compound  symmetry  case  method  remark  result
hcp Cu  P63/mmc  +3% biaxial strain in the (0001) plane  GFN1-xTB (tight binding)  -  lowest ω_opt(Γ) (< 0 if imaginary) 74.70 cm^-1
LaNi2S4  I41/a  -  PBEsol  without LO-TO splitting  highest-frequency Γ mode without LO–TO splitting 409 cm^-1
Heusler VFe2Al  -  +1% biaxial strain in the (001) plane  r2SCAN  -  lowest ω_opt(Γ) (< 0 if imaginary) 244.6 cm^-1
NaCl-type indium phosphide  -  -1% biaxial strain in the (001) plane  LDA  -  electronic density of states near the Fermi level (within about 0.2 eV) 0.542 states/eV per atom; mean carrier speed at the Fermi energy 7.520 10⁵ m/s
NiPd2Sn4  Cm  -4.5% biaxial strain in the (010) plane, other dimensions held  r2SCAN  -  electronic density of states near the Fermi level (within about 0.2 eV) 0.334 states/eV per atom; strain-induced change in total energy 70.15 meV per atom; average in-plane stress (σxx + σyy)/2 (tensile > 0) -14.45 GPa
Sr2BiAsO2Te3  Cm, #8  -  r2SCAN  -  calculated minimum direct energy gap 1.288 eV
AuCu2Mg  I-4m2, #119  -  PET-MAD-S 1.6 (machine-learned potential)  -  formation energy from the elements -0.21 eV per atom
Ru3Pt2Ag  Cm, #8  +1% biaxial strain in the (001) plane, other dimensions held  PET-OMAD-S (machine-learned potential)  -  strain-induced change in total energy 5.102 meV per atom; average in-plane stress (σxx + σyy)/2 (tensile > 0) 5.499 GPa
Sr4Mg4SnGe3  Pm, #6  -  PET-OMAD-S (machine-learned potential)  -  G_Hill 30.30 GPa; Young's modulus E in the Hill approximation 72.28 GPa; Poisson's ratio (Voigt–Reuss–Hill average) 0.193; longitudinal acoustic velocity (polycrystalline average) 4.371 km s⁻¹; transverse elastic wave velocity in the polycrystal 2.697 km s⁻¹; ΘD (elastic) 298.8 K
CaK2Se2  P-3m1, #164  -  r2SCAN  -  formation energy from the elements -1.55 eV per atom
Pb7Sn2  P-31m  -  MACE-MPA-0 (machine-learned potential)  -  lowest ω_opt(Γ) (< 0 if imaginary) 25.36 cm^-1
In7P5As2  I-4m2, #119  +1.5% biaxial strain in the (100) plane  GFN1-xTB (tight binding)  -  volume 27.4 Å^3/atom